Calculated properties

hydrogenated amorphous silicon carbide (SiC:H) with 42% H (modelled as Si40C44H60), reaction Si-C + HCl → Si-Cl + H-C of one molecule with one Si-C bond, at one 1.95 Å bond picked as typical, with the attacked Si bonded to 1 H and 3 C, and the leaving C to 4 Si at angles of 108°, 109° and 110° to the bond, at the transition state by r2SCAN+rVV10 (remark: the glass is a bond-switching model; the highest of 2 saddles; a higher saddle may lie on the way) -> ν_imag (rest of the glass frozen) 1134 1/cm, Si(attacked)–C(leaving) distance 1.99 Å, Si–Cl_mol distance at the attacked Si 3.10 Å, interatomic distance between the reacting molecule's Cl and the migrating H 1.70 Å, distance between the leaving C and the transferred H 1.43 Å
Si40O40N18C10H14 model of amorphous SiOCN with 11 at.% hydrogen, reaction Si-N + CH3OH → Si-OCH3 + H-N of one molecule with one Si-N bond, at one 1.72 Å bond picked for a low transition state, with the attacked Si bonded to 1 O and 3 N, and the leaving N to 1 H and 2 Si at angles of 116° and 116° to the bond, at the transition state by r2SCAN+rVV10 (remark: the glass is a bond-switching model; the attacked bond doesn't fully break) -> ν_imag (rest of the glass frozen) 1064 1/cm, Si(attacked)–N(leaving) distance 1.86 Å, Si–O_mol distance at the attacked Si 1.90 Å, interatomic distance between the reacting molecule's O and the migrating H 1.17 Å, distance between the leaving N and the transferred H 1.34 Å